formula & case & theory & remark & core-level C 1s binding-energy shift (relative to C bonded to H, 2 C and Y in gaseous Y(MeCp)3, C-C 1.41 Å, C-Y 2.72 Å) [eV] \\
\hline
α-cristobalite SiO2(101) with 4.9 single silanols per nm² & C atom (in C12H14Y; bonded to H, 2 C and Y; one of 8 alike) of the adsorbed product of the step O-H* + Y(MeCp)3 → O-Y(MeCp)2* + MeCpH, coverage 0.61 per nm² & HSE06 ΔSCF on r2SCAN+rVV10 geometries & not checked against measurements; the product may have lower forms & -0.16 \\